Calculated properties

| crystal | case | functional | remark | result |
|---|---|---|---|---|
| AlFI2 at Al-terminated ZrAl3(110) (D0₂₃ phase) | - | optB88-vdW//rev-vdW-DF2 | the same calculation in rev-vdW-DF2 missed its lab check on binding energies | adsorption free energy in the harmonic approximation at 200 °C and 10 Pa -1.22 eV; adsorption free energy in the harmonic approximation at 300 °C and 10 Pa -0.95 eV; adsorption free energy in the harmonic approximation at 400 °C and 10 Pa -0.68 eV |
| ScCp2Cl adsorbed on Al/Sc-terminated Al3Sc(111) precovered with 6.9 CH3 per nm² | 2.03 nm² cell | rev-vdW-DF2 | - | max. Sc-C bond length (adsorbate) 2.52 Å; intramolecular C–C bond length of the adsorbed species 1.42 Å; intra-adsorbate Sc–Cl bond length 2.42 Å |